Simulation summary

Formula  Symmetry  System  Method  Result
double perovskite NbLuSr₂O₆  -  -  HISS  theoretical lowest direct band-gap energy E_dir 5.750 eV
tetragonal Sn₂MoNb₅  P4̄m2, no. 115  vanadium incorporated on the niobium sublattice (site 1 of 2), 20% V-doped  DFT-LDA  DOS within ~0.4 eV of EF 1.026 states/eV per atom
SnGeTe3S  P1  -  PET-MAD-S 1.6+D3(BJ) (machine-learned potential)  cell volume per atom 32.5 Å³ per atom
tetragonal NiCoCa₂N₂  P4₂/mnm, no. 136  P_N center, 1 out of 8  r2SCAN+rVV10  DOS within ~0.4 eV of EF 0.431 states/eV per atom; spin polarization P close to the Fermi level 6.52 %; net spin magnetisation per cell 5.833 Bohr magnetons; largest atomic spin magnetic moment 1.933 Bohr magnetons